Calculated properties

| crystal | symmetry | case | method | result |
|---|---|---|---|---|
| Mg2CrTaN4 (magnesium chromium tantalum nitride) | #10 | +0.75% uniaxial strain along [100] | HSE | max. atomic spin moment m_s 2.800 μ_B; strain energy 0.705 meV per atom; stress along the uniaxial loading direction (positive for tension) 3.213 GPa |
| La3Cu3Sb4 (lanthanum copper antimonide) | #220 | - | PBE0 | calculated band gap E_g 1.15 eV |